First-principles data

AgSn (space group I4/m), (110) surface, 7.5 Å film | r2SCAN | surface energy: 0.43 J/m2